DFT results

[ωB97X-D3(BJ)] gaseous HfCl2(NEt2), name: dichloro(diethylamido)hafnium: shortest centre–ligand Hf–Cl bond distance = 2.351 Å, center-to-ligand d_max(Hf–Cl) = 2.363 Å, R_Hf–N = 1.996 Å, θ(Cl–Hf–Cl) = 122 °, smallest chlorine–hafnium–nitrogen angle = 117 °, maximum bond angle θ(Cl-Hf-N) = 120 °